Computed values

SiCl3OH on Si-terminated tetragonal MoSi2(112) by rev-vdW-DF2 -> ΔE_ZPE,ads 0.01 eV, sum of net atomic Bader charges over the adsorbate -0.08 e, work function change upon adsorption at one adsorbate per 1.24 nm² 0.26 eV, highest harmonic wavenumber of the adsorbate 3402 1/cm
MgO, magnesium vacancy next to a lithium atom occupying a magnesium lattice site (V_{Mg}–Li_{Mg}), in its lowest form at each charge by r²SCAN (remark: one charge would lose its carrier to a band; not checked against measurements) -> (0/1−) acceptor level above the valence band -0.14 eV, linear pressure coefficient of ε(0/-1) − E_VBM -16 meV/GPa, d(EC − ET)/dp, 0/-1 level 78 meV/GPa
amorphous InGaZnO_x (In/Ga/Zn molar ratio 2/1/1), In atom (neighbours O at 2.10, 2.15, 2.19, 2.38 and 2.56 Å; H at 1.90 Å; nearest metal In at 3.02 Å; 1.9 Å from the defect) at interstitial H (charge -1; as H on metal; nearest metals In at 1.9 Å, In at 2.0 Å, Ga at 3.2 Å, Ga at 3.3 Å and In at 3.3 Å) by HSE06 on r²SCAN geometries (remark: such values missed their lab check, which had only other elements; a learned potential made the glass; usually not the lowest form at this charge) -> quadrupole coupling constant C_Q of ¹¹⁵In -256 MHz, EFG asymmetry parameter η 0.49
bixbyite In2O3 (Ia-3), interstitial O, charge +1, spin 1/2, about C1 symmetry, nucleus: In with 6 O at 2.08 to 2.21 Å, 3.15 Å from the atom with the most spin by r²SCAN on HSE06 geometries (remark: the isotropic part lacks core polarization) -> ¹¹⁵In isotropic hyperfine constant -35.0 MHz, ¹¹⁵In anisotropic HF coupling A_aniso (A∥ = A_iso + 2A_aniso) -0.23 MHz
single Ti atom on free-standing graphene with a one-ring six-atom hole by r²SCAN+rVV10 (remark: this method missed its lab check) -> binding strength at the deepest site, measured from the isolated atom (positive if bound) 8.03 eV, formation energy at the most stable site, referenced to bulk Ti -3.15 eV, lowest-energy-site energy with respect to an adatom on the pristine monolayer -6.53 eV
bare W(110), reaction Hf(NEtMe)4 → Hf(NEtMe)3* + NEtMe* (Hf(NEtMe)4 = tetrakis(ethylmethylamido)hafnium) at a full inhibitor layer of pyridine (bound by pyridine → C5H4N* + ½ H2; 4.7 per nm²), 1.48 nm² cell, gas at 10 Pa by transition-state theory on r²SCAN+rVV10 (remark: not checked against measurements; from a constrained structure, not a true saddle; the final products' energy is unknown; the inhibitors move aside, over an unknown barrier; with estimated vibrations) -> common logarithm of the net per-site reaction rate in s⁻¹ at 150 °C, competition from other reactions ignored -60.8, common logarithm of the net per-site reaction rate in s⁻¹ at 250 °C, competition from other reactions ignored -50.5, common logarithm of the net per-site reaction rate in s⁻¹ at 350 °C, competition from other reactions ignored -43.5
gaseous BiCl2(NCO) by PBE0-D3(BJ) -> dipole moment of the molecule, μ 4.57 D, energy of the highest-lying occupied molecular orbital -8.77 eV, calculated HOMO–LUMO gap 6.53 eV, zero-point correction 39.6 kJ mol⁻¹, S°(298 K) 393 J/(mol K), harmonic vibrational frequency of the most intense IR band 2312 1/cm
initially bare (10-10) surface of wurtzite ZnO after O→S exchange of 1.5 per nm², 1.34 nm² cell by rev-vdW-DF2//r²SCAN+rVV10 -> vacuum level shift relative to the unmodified surface, referenced to the electrostatic potential deep in the slab 0.19 eV